[PBEsol] RbFeGaF6 in P312: largest atomic spin magnetic moment = 3.529 μ_B
[r2SCAN] Ag2Cr2TiSe6 in P-31m, (10-10) surface, 10.8-Å-thick slab: largest atomic spin magnetic moment = 3.056 μ_B
[HSE06] HoSF in P4/nmm: largest atomic spin magnetic moment = 3.945 μ_B
[HSE12s] GdCuS2 in P2_1/c, (110) surface, 9.3-Å-thick slab: largest atomic spin magnetic moment = 7.038 μ_B
[HSE06] K2LiNiF6 in Fm-3m: largest atomic spin magnetic moment = 0.873 μ_B
[r2SCAN+rVV10] K3CrH6 in Fm-3m: largest atomic spin magnetic moment = 2.995 μ_B
[HSE06+D3(BJ)] S4O15I2 in P1, Se dopant on an I site (site 1 of 2), doped with 16.7% selenium (remark: doubtful: differences from other cells or methods may come from unequal k-meshes, smearings or other settings): largest atomic spin magnetic moment = 0.273 μ_B
[PBEsol] monoclinic gadolinium niobate, Ir dopant on a Nb site, site fraction 1/4: largest atomic spin magnetic moment = 6.883 μ_B
[PBEsol] ThCrS3 in Pnma, (100) surface, 7.1 Å film (remark: not the ground state): largest atomic spin magnetic moment = 3.156 μ_B
[r2SCAN] VSCl in C2/m, nanosheet, 1-layer: largest atomic spin magnetic moment = 1.833 μ_B
[HSE06] TiTaO4, (010) film, about 11 Å thick (on the ordered crystal's own axes): largest atomic spin magnetic moment = 0.721 μ_B
[v2-sregTM] Mg3V2O8 (magnesium orthovanadate) in Cmce, W dopant on a Mg site (site 1 of 2), site fraction 1/6 (remark: doubtful: differences from other cells or methods may come from unequal k-meshes, smearings or other settings): largest atomic spin magnetic moment = 1.345 μ_B
[HSE06] TiHf2NbO8 in Cmmm: largest atomic spin magnetic moment = 0.752 μ_B
[r2SCAN+D3(BJ)] Rb2RhF6 in P-3m1: largest atomic spin magnetic moment = 0.651 μ_B
[r2SCAN] BaMnP2Se8 in P-3: largest atomic spin magnetic moment = 3.421 μ_B
[MS-B86bl] IrRuCo2Ni4Al8 in Fmm2 (remark: doubtful): largest atomic spin magnetic moment = 0.807 μ_B